{"formula": "tetragonal F8 Li2 Pb1 Zr1", "sg": "I-4, no. 82", "xc": "DD-RSH-CAM with spin-orbit coupling", "offset of the lowest direct gap above the band gap calculated with DD-RSH-CAM [eV]": 0.01}
{"formula": "InAs with −2% applied strain", "xc": "golden rule with model ε(q) on k·p from HSE with spin-orbit coupling, exact exchange interpolated by composition", "log10 of the direct Auger recombination coefficient for holes [cm⁶/s]": -27.82}
{"formula": "NbN on nitride planes Al·Al·Ga·Al·Al·Ga on GaN at +0% strain, In in channel plane 2", "xc": "LDA", "remark": "planes in order from the GaN", "sheet carrier concentration [10¹²/cm²]": 5.43, "barrier height (mean) [eV]": 1.47, "min. buckling of a nitride atomic layer [Å]": 0.55, "two-dimensional electron gas (2DEG) depth [Å]": 3.51, "energy spacing of the quantised sub-bands [eV]": 0.812}
{"formula": "monoclinic Cu12 La7 O36 Sr5", "sg": "C2, no. 5", "case": "compare: mixture", "xc": "RPBE", "RPBE equilibrium volume [A^3/atom]": 12.10, "ΔE_f (RPBE) [eV atom⁻¹]": -1.545}
{"formula": "Na2MoO4", "sg": "Fddd", "xc": "r²SCAN", "self-trapping energy of the electron polaron [eV]": 1.07, "self-trapped electron level depth [eV]": 2.51, "Mo-site electron polaron level below the conduction band edge [eV]": 2.51}
{"formula": "tetragonal Al4 Ca1 W2", "sg": "I4/mmm, no. 139", "xc": "r²SCAN", "net magnetization [μB per atom]": 0.0}
{"formula": "orthorhombic Br1 F3 Th1", "sg": "Pnma, no. 62", "xc": "r2SCAN+rVV10", "volume [A^3/atom]": 17}
{"formula": "⅔ Cl + ⅓ F on the Si face of 3C-SiC(111) at +2.5% strain", "xc": "LDA", "grafting energy [eV per site]": -0.850, "vacuum level relative to the conduction band minimum [eV]": 5.86}
{"formula": "La4Ru3Al5", "sg": "Amm2", "case": "(010) surface", "xc": "r²SCAN", "specific surface energy [J/m²]": 1.1}
{"formula": "RaCuN", "sg": "Cmcm", "xc": "r2SCAN+rVV10", "E_form [eV atom⁻¹]": -0.4}
{"formula": "tetragonal Ba2 Cu1 Hg1 O5", "sg": "P4/mmm, no. 123", "xc": "r²SCAN", "mass density [g/cc]": 7.44, "E_coh [eV atom⁻¹]": 4.05, "DOS at the Fermi level [per eV per atom]": 0.44}
{"formula": "Rb2CF6", "sg": "I-42m", "xc": "PBE", "net magnetization [μB per atom]": 0.0}
{"formula": "Ba6Sb4O9", "sg": "P3m1", "xc": "HSE06", "theoretical lowest direct bandgap [eV]": 1.63}
{"formula": "BaP3", "sg": "C2/m", "xc": "HSE06", "theoretical lowest direct bandgap [eV]": 0.56}
{"formula": "hexagonal Li1 Rh1", "sg": "P-6m2, no. 187", "xc": "r²SCAN", "volume [A^3/atom]": 13}
{"formula": "cubic Ag2 Na1", "sg": "Fd-3m, no. 227", "xc": "r²SCAN", "net magnetization [μB per atom]": 0.0}